R3m NiS(10-11) on C2/c Nb2O5(100) was studied in r2SCAN+rVV10 (remark: this method failed a lab check: work of separation), where its work of separation W_sep equals 0.64 J m-2.
a Co(0001)/TiO2(110) (rutile structure) stack was studied in r2SCAN+rVV10 (remark: this method failed a lab check: a work of adhesion's change between two substrates), where its work of separation W_sep equals 1.14 J m-2, its work of adhesion (lesser of the work of separation and twice the metal surface energy) equals 1.14 J m-2 and its wetting angle θ equals 124 deg.